DFT results

Calculations on In2Al3As4Sb in R3m, No. 160 (on the lattice of In2Al3P4Sb) with GGA-PBEsol (remark: without LO-TO splitting) yield a highest-frequency Γ mode without LO–TO splitting of 399 cm⁻¹.
With MACE-MPA-0 (machine-learned potential), we obtain for MgTiIrPt in I-4m2, No. 119 a bulk modulus B0 of 189 GPa.
Calculations on ZrTiMoN3 in P312, No. 149 with optB86b-vdW yield a mean atomic volume of 11 Å^3/atom.
With GW (G₀W₀@HSE06), we obtain for RbAgSe in P63/mmc (on the lattice of RbAgS) a computed smallest valence-to-conduction band gap at the same k-point of 1.330 eV.
Calculations on Cd5Zn in P-6m2, No. 187 with DFT-LDA yield a mean atomic volume of 19 Å^3/atom.
With PET-OMAD-S+D3(BJ) (machine-learned potential), we obtain for half-Heusler TiIrSb a formation energy per atom of -0.8 eV per atom.
Calculations on ordered AlP0.4As0.6 in I-4m2, No. 119 with PBEsol+D3(BJ) yield a mean atomic volume of 22 Å^3/atom.
With GFN1-xTB (tight binding), we obtain for InGa2AlAs4 in P-4m2 a mean atomic volume of 24 Å^3/atom.
Calculations on SnVS3Se in P3m1, No. 156 with rVV10 (remark: without LO-TO splitting) yield a highest-frequency Γ mode without LO–TO splitting of 331 cm⁻¹.
Calculations on YSc2In2N5 in C2/m, No. 12 with r²SCAN yield a formation energy per atom of -1.2 eV per atom.
With GGA-PBEsol, we obtain for wurtzite zinc monosulfide (remark: doubtful: two programs disagree under PBEsol) a κL perpendicular to c at 300 K of 40.10 W/(m K). When ZnS (wurtzite, P63mc) is measured, the thermal conductivity is 27 W/(m K) (in the basal plane).
With r²SCAN, we obtain for K2ScBiTe4 in P2/m, No. 10 a mean electronic dielectric constant ε∞ of 8.375 and a directionally averaged long-wavelength refractive index of 2.894.